BeZnSe₂ (P4̄m2) was studied in r2SCAN+rVV10, where its enthalpy of formation equals -0.86 eV atom⁻¹.